First-principles data

Q: What does DFT-PBEsol give for hexagonal Ni2FeCrP2 in P-62m (remark: doubtful: it includes the strain energy of another functional's geometry)?
A: The ΔH_f is -0.6 eV per atom.

Q: What does DFT-PBE give for monoclinic MoWO6 in C2/m?
A: The ΔH_f is -2.0 eV per atom.

Q: What does DFT-r2SCAN give for tetragonal Sn2LaNaO6 in I-42m?
A: The ΔH_f is -2.4 eV per atom.

Q: What does DFT (LDA) give for hexagonal HgZnSe2 in P-6m2 (remark: doubtful: it includes the strain energy of another functional's geometry)?
A: The ΔH_f is -0.1 eV per atom.

Task: estimate the DFT-PBE result for Ti3W4 in Fmmm.
Answer: ΔH_f 0.0 eV per atom

Q: What does DFT-PBE give for trigonal NbSiC2 in P3m1 (remark: doubtful: it includes the strain energy of another functional's geometry)?
A: The ΔH_f is 0.0 eV per atom.

Q: What does DFT (LDA) give for monoclinic SnGe2S3 in C2/m?
A: The ΔH_f is -0.4 eV per atom.

Task: estimate the SevenNet-0 (machine-learned potential) result for orthorhombic Ti2ZrHfO8 in Cmm2.
Answer: ΔH_f -3.2 eV per atom

Task: estimate the SevenNet-l3i5 (machine-learned potential) result for orthorhombic Si3ZrO8 in Cmmm.
Answer: ΔH_f -2.1 eV per atom

Q: What does DFT-PBE give for orthorhombic SnCuAg2 in Pmm2?
A: The ΔH_f is 0.1 eV per atom.

Measurements on HfN (cubic, Fm-3m) find a formation enthalpy of -369 kJ/mol (298 K).
Q: What does DFT-PBE give for cubic hafnium nitride in F-43m (remark: doubtful: it includes the strain energy of another functional's geometry)?
A: The ΔH_f is -1.4 eV per atom.

Task: estimate the MACE-MPA-0 (machine-learned potential) result for rhombohedral Al3NO3 in R-3m.
Answer: ΔH_f -2.6 eV per atom

Task: estimate the DFT-PBEsol result for cubic ZnCo2As in Fm-3m.
Answer: ΔH_f -0.1 eV per atom

Q: What does DFT (LDA) give for hexagonal W2S3Se in P-6m2 (ordered P-6m2 structure with 15% unlike-atom pairs) (remark: doubtful: it includes the strain energy of another functional's geometry)?
A: The ΔH_f is -0.9 eV per atom.

Task: estimate the DFT (LDA) result for orthorhombic In4PAs3 in Cmmm.
Answer: ΔH_f -0.1 eV per atom

Q: What does PBE+D3 give for tetragonal SnLiCsN2 in P-4m2 (remark: doubtful: it includes the strain energy of another functional's geometry)?
A: The ΔH_f is 0.0 eV per atom.

Q: What does AM05 give for trigonal Nb2TaC3 in P-3m1 (remark: doubtful: it includes the strain energy of another functional's geometry)?
A: The ΔH_f is -0.6 eV per atom.

Q: What does PET-MAD-S 1.6 (machine-learned potential) give for orthorhombic Ti2TaC3 in Immm?
A: The ΔH_f is -1.0 eV per atom.

Task: estimate the PBE+U result for hexagonal Ga6Ni9Y2Eu in P6/mmm.
Answer: ΔH_f -0.5 eV per atom

Task: estimate the DFT-PBE result for rhombohedral ZnSiSb2 in R3m.
Answer: ΔH_f 0.1 eV per atom

Q: What does PET-OMat-S (machine-learned potential) give for cubic AuCo3 in Pm-3m?
A: The ΔH_f is 0.2 eV per atom.

Task: estimate the SevenNet-l3i5 (machine-learned potential) result for orthorhombic SnGe3O8 in Immm.
Answer: ΔH_f -1.6 eV per atom

Task: estimate the PET-OMat-S (machine-learned potential) result for tetragonal SnCSi14 in P-42m.
Answer: ΔH_f 0.1 eV per atom

Task: estimate the MACE-MPA-0 (machine-learned potential) result for tetragonal TiZr2HfO8 in I-42m.
Answer: ΔH_f -3.5 eV per atom